First-principles data

| Compound | Space group | Case | Method | Result |
|---|---|---|---|---|
| Ni(N2H5)2(SO4)2 | P-1, no. 2 | - | r2SCAN+U+rVV10 shifted to the HSE06 gap | principal index of refraction at λ = 589 nm with vibration direction 28° from c 1.64; refractive index for 589 nm light polarised at an angle of 44° to the b-axis 1.65; refractive index for 589 nm light polarised at an angle of 46° to the b-axis 1.65 |
| Y3ScC2 | C2/m, no. 12 | - | r2SCAN+rVV10 | yttrium 4d density of states at the Fermi energy per eV per yttrium atom 0.55; scandium 3d density of states at the Fermi energy per eV per scandium atom 0.42; carbon 2p density of states at the Fermi energy per eV per carbon atom 0.055 |
| SrCeAs2 | P6_3/mmc, no. 194 | - | r2SCAN+rVV10 | Ce 5d electron count per atom (filled states) 2.3; Ce 4f electron count per atom (filled states) 1.0; occupied Ce 4f band centre relative to the VBM -0.51 eV; As 4s electron count per atom (filled states) 1.6; occupied As 4s band centre relative to the VBM -9.33 eV; As 4p electron count per atom (filled states) 4.0 |
| RbV(SO4)2 | R-3, no. 148 | - | r2SCAN+U shifted to the HSE06 gap | long-wavelength refractive index 1.65; high-frequency dielectric constant 2.72; index of refraction n for 589 nm light 1.67; zero-frequency electronic birefringence Δn(0) 0.007; birefringence at a wavelength of 589 nm 0.010; Abbe number Vd 41 |
| Sr2Mg3 | Fdd2, no. 43 | - | DFT-r2SCAN | ħω_p 3.27 eV; r.m.s. Fermi speed 4.35 ×10⁵ m/s; ρλ 21.9 ×10⁻¹⁶ Ω m²; minimum plasma frequency 2.71 eV; maximum plasma energy ħω_p 3.59 eV; best-axis ρλ 18.8 ×10⁻¹⁶ Ω m² |
| Y2Rh2Sn3 | C2/m, no. 12 | 119Sn Mössbauer effect | DFT-r2SCAN | average isomer shift relative to CaSnO3 or SnO2 1.70 mm/s |
| Sc2Ti3TaN6 | C2/m | - | DFT-r2SCAN | maximum ρλ over the transport axes 15.1 ×10⁻¹⁶ Ω m² |
| ScPuO5 | C2/c, no. 15 | - | r2SCAN+U | enthalpy of formation -2.77 eV/atom |
| Ca6Au5As | Immm, no. 71 | - | DFT-r2SCAN | ε2 at 3 eV excluding the intraband (Drude) term 7.9; ε2 at 5 eV excluding the intraband (Drude) term 5.5 |
| YbV4O8 | P2_1/c, no. 14 | - | DFT-HSE06 | calculated band gap Eg 1.43 eV |
| YbRhSn | P-62m, no. 189 | - | DFT-r2SCAN | avg. Bader vol. (Yb) 15.7 Å3; avg. Bader vol. (Rh) 23.7 Å3; avg. Bader vol. (Sn) 22.9 Å3 |
| CsRb2ZrCl8 | P2/m, no. 10 | - | r2SCAN+rVV10 | closest Zr–Cl contact distance 2.47 Å; nearest-neighbour Cl–Cl distance 2.66 Å; closest Rb–Cl contact distance 3.16 Å; closest Cs–Cl contact distance 3.69 Å |
| Na3Eu3AlP4 | P6_3mc, no. 186 | - | DFT-r2SCAN | D(EF) 0.099 per eV per atom |
| ScIrPtZn | F-43m, no. 216 | - | DFT-r2SCAN | enthalpy of formation -0.84 eV/atom |
| LaScAg | P4/nmm, no. 129 | - | DFT-r2SCAN | real part of the dielectric function at 633 nm -6.1; imaginary permittivity ε″ at 633 nm 22 |
| CsLiWO4 | Cc, no. 9 | - | DFT-HSE06 | calculated band gap Eg 6.27 eV |